DFT results

With r2SCAN+U, we obtain for TiV2O7 in No. 65 a formation energy of -2.56 eV per atom.
With HSE06+D3, we obtain for MgAl2Te4 in No. 87 a magnetic moment of 0.00 μB per atom.
With DFT (r2SCAN), we obtain for the (0001) surface of Ga5Al7O16 in P63/mmc an ionization energy of 4.93 eV.
Calculations on Ba2HfNbO6 in Fm-3m with DFT-PBEsol yield a calculated band gap of 0.00 eV.
Calculations on Nb6V3O11 in No. 8 with r2SCAN+U yield a volume of 11.6 Å³ per atom.
Calculations on GeSbTe in No. 156 with r2SCAN+rVV10 yield a shear modulus of 25 GPa and a Young's modulus of 60 GPa.
With DFT (r2SCAN), we obtain for ZnCoS2 in P-4m2 a density of 4.16 g/cm³, an energy above competing phases of 12 meV/atom and a cohesive energy of 3.74 eV/atom.
Calculations on KGeAs in No. 186 (wavelength: 630, thickness: 600, diameter: 10, bias: 0.5, gap: HSE06, bands: semilocal) with AMSET (on r2SCAN's bands) yield a mobility of electrons in the photodiode of 918.4 cm²/(V s) and a mobility of holes in the photodiode of 139.0 cm²/(V s).
Calculations on Na2MgZrS4 in P2/m (gap: G0W0) with the Bethe-Salpeter equation (on r2SCAN's bands, from G0W0's gap) yield a calculated photon energy of the first bright exciton (counted from G0W0's gap) of 2.24 eV.
With DFT (r2SCAN), we obtain for the (22-43) surface of Zr8Tc in R-3 a surface energy of 1.74 J/m².
With DFT-PBEsol, we obtain for RbSrAsO3 in No. 198 a density of 3.97 g/cm³ and an energy above competing phases of -17 meV/atom.
Calculations on InTi2O5 in C2/m (gap: HSE06, wavelength: 248, period: 100, width: 30, height: 150) with r2SCAN with the gap of HSE06, with independent particles yield a film's refractive index n at 248 nm of 2.75 and a film's extinction coefficient k at 248 nm of 1.24.
With DFT (r2SCAN), we obtain for Hf4TiSn3O16 in No. 3 a volume of 11.8 Å³ per atom.
Calculations on MnCN2 (manganese carbodiimide) in No. 166 with DFT (r2SCAN) yield a bulk modulus of 103 GPa.
With an optimally tuned hybrid (PBE-based, with a spin-orbit correction), we obtain for YCu2ScO4 in No. 166 a calculated excess of the least direct gap over the band gap, by the optimally tuned hybrid of 0.07 eV.
With DFT (r2SCAN), we obtain for MnFeNi6 in No. 225 a largest atomic moment of 3.51 μB, a magnetisation of 1.44 T, a size of the spin polarisation at Fermi level of 29 % and a lead of parallel spins over the best other order of 109 meV per magnetic atom.